First-principles data

As2 Be1 Si3 (#36), point defect H<sub>i</sub>; r2SCAN, against HSE06's band edges; defect donor level below the conduction band edge 0.83 eV; acceptor transition level relative to the valence band maximum 0.46 eV; deepest defect energy level (above the VBM or below the CBM, whichever is closer) 0.46 eV; E<sub>f</sub>(H_i⁺, E<sub>F</sub> = E<sub>VBM</sub>) 1.55 eV